monoclinic PdSnS₄ (C2/m)
functional: r2SCAN+rVV10
hole density of states mass: 1.1 m_e
effective density of valence states at 300 K: 2.9e+19 per cm³
distance to the next valence band: 0.56 eV

monoclinic GaAl₂Te₃ (C2/m)
functional: r2SCAN+rVV10
hole density of states mass: 2.1 m_e
effective density of valence states at 300 K: 7.9e+19 per cm³
distance to the next valence band: 0.11 eV

Pa2SCl8 (C2/m)
functional: r2SCAN+rVV10
hole density of states mass: 9.9 m_e
effective density of valence states at 300 K: 7.9e+20 per cm³
distance to the next valence band: 0.22 eV

monoclinic AgW₂O₂F₉ (P2/c)
functional: r2SCAN+rVV10
hole density of states mass: 31 m_e
effective density of valence states at 300 K: 4.4e+21 per cm³
distance to the next valence band: 0.00 eV

monoclinic Ni₅(TeO₃)₄Br₂ (C2/c)
functional: r2SCAN+U+rVV10
hole density of states mass: 3.1 m_e
effective density of valence states at 300 K: 1.4e+20 per cm³
distance to the next valence band of its spin: 0.01 eV

SnGe2TeSe2 (Cmc21)
functional: r2SCAN+rVV10
hole density of states mass: 0.61 m_e
effective density of valence states at 300 K: 1.2e+19 per cm³
distance to the next valence band: 0.00 eV

monoclinic PbMgBr₄ (P2/m)
functional: r2SCAN+rVV10
hole density of states mass: 1.1 m_e
effective density of valence states at 300 K: 3e+19 per cm³
distance to the next valence band: 0.69 eV

triclinic In₂CrCl₂F₂ (P-1)
functional: r2SCAN+U+rVV10
hole density of states mass: 18 m_e
effective density of valence states at 300 K: 1.8e+21 per cm³
distance to the next valence band of its spin: 0.60 eV

orthorhombic CoMoPoO₆ (P2₁2₁2)
functional: r2SCAN+U+rVV10
hole density of states mass: 4.1 m_e
effective density of valence states at 300 K: 2.1e+20 per cm³
distance to the next valence band of its spin: 0.29 eV

monoclinic Pb₂US₄I (C2/m)
functional: r2SCAN+rVV10
hole density of states mass: 1.1 m_e
effective density of valence states at 300 K: 2.8e+19 per cm³
distance to the next valence band of its spin: 0.15 eV

orthorhombic Rb₂CuAlP₂ (Ibam)
functional: r2SCAN+rVV10
hole density of states mass: 1.2 m_e
effective density of valence states at 300 K: 3.2e+19 per cm³
distance to the next valence band: 0.22 eV

orthorhombic Au₂O(TeO₃)₂ (Pba2)
functional: r2SCAN+rVV10
hole density of states mass: 4.6 m_e
effective density of valence states at 300 K: 2.5e+20 per cm³
distance to the next valence band: 0.00 eV

monoclinic Zr₂TeS₃ (C2/m)
functional: r2SCAN+rVV10
hole density of states mass: 0.65 m_e
effective density of valence states at 300 K: 1.3e+19 per cm³
distance to the next valence band: 0.53 eV

triclinic UTe₂Br₂ (P-1)
functional: r2SCAN+rVV10
hole density of states mass: 5.5 m_e
effective density of valence states at 300 K: 3.2e+20 per cm³
distance to the next valence band of its spin: 0.00 eV

orthorhombic TiOCl (Pmmn)
functional: r2SCAN+U+rVV10
hole density of states mass: 7.4 m_e
effective density of valence states at 300 K: 5e+20 per cm³
distance to the next valence band of its spin: 0.00 eV

MnH2S2 (C2/m)
functional: r2SCAN+rVV10
hole density of states mass: 1.7 m_e
effective density of valence states at 300 K: 5.6e+19 per cm³
distance to the next valence band of its spin: 0.02 eV

Tl2IF5 (P-1)
functional: r2SCAN+rVV10
hole density of states mass: 2.0 m_e
effective density of valence states at 300 K: 7.3e+19 per cm³
distance to the next valence band: 0.70 eV

BiTiO3Cl (C2/m)
functional: r2SCAN+rVV10
hole density of states mass: 6.0 m_e
effective density of valence states at 300 K: 3.7e+20 per cm³
distance to the next valence band: 0.02 eV

triclinic NpCl₂F₂ (P-1)
functional: r2SCAN+rVV10
hole density of states mass: 7.6 m_e
effective density of valence states at 300 K: 5.2e+20 per cm³
distance to the next valence band of its spin: 0.08 eV

monoclinic AgRuF₇ (P2₁/c)
functional: r2SCAN+rVV10
hole density of states mass: 5.8 m_e
effective density of valence states at 300 K: 3.5e+20 per cm³
distance to the next valence band of its spin: 0.00 eV

orthorhombic NaH₂I (Pmmn)
functional: r2SCAN+rVV10
hole density of states mass: 8.2 m_e
effective density of valence states at 300 K: 5.9e+20 per cm³
distance to the next valence band: 0.00 eV

monoclinic Cd₂Br₃Cl (Pm)
functional: r2SCAN+rVV10
hole density of states mass: 5.1 m_e
effective density of valence states at 300 K: 2.9e+20 per cm³
distance to the next valence band: 0.00 eV

Tl3CuO2 (Pnnm)
functional: r2SCAN+rVV10
hole density of states mass: 0.65 m_e
effective density of valence states at 300 K: 1.3e+19 per cm³
distance to the next valence band: 0.28 eV

C20H26O16Zn2 (P-1)
functional: r2SCAN+rVV10
hole density of states mass: 6.4 m_e
effective density of valence states at 300 K: 4e+20 per cm³
distance to the next valence band: 0.29 eV